Crystal & Symmetry & Theory & Density [g/cm³] & Energy above competing phases [meV/atom] & Cohesive energy [eV/atom] \\
\hline
Cs$_2$ZrAs$_2$O$_6$ & P-3m1 & r²SCAN & 4.86 & 28 & 4.88 \\